* orthorhombic SrGa₂O₄ (Pnma), fixed SrAl₂O₄ cell: HSE06+BSE refractive index at λ = 589 nm from the Bethe–Salpeter equation 1.976
* rhombohedral CdZrN₂ (R3̄m): HSE06+BSE refractive index at λ = 589 nm from the Bethe–Salpeter equation 3.202